{"compound": "Mo3Ni2N", "space_group": "P4132, cubic", "method": "r2SCAN+rVV10", "remark": "doubtful: the average over energy may be far from the value at the Fermi level itself, and can even change the other way", "density of electronic states g(E) within roughly 0.4 eV on either side of the Fermi level [states/eV per atom]": 0.596}
{"compound": "Sc6O", "space_group": "P-31m, trigonal", "system": "v_O×, 28-site supercell, μ_Sc at the Sc-rich limit", "method": "HSE06", "remark": "doubtful: it includes the strain energy of another functional's geometry", "defect formation energy [eV]": -0.06}